Simulation summary

Al$_3$InP$_4$ in P$\bar{4}$3m, no. 215, La incorporated on the Al sublattice, alloy with ordered site occupancies / r2SCAN / La–P nearest-neighbour bond length for charge +1: 2.75 Å / Δr(La) from the lattice site, q = +1: 0.46 Å / La–P nearest-neighbour bond length for charge 0: 2.78 Å / Δr(La) from the lattice site, q = 0: 0.08 Å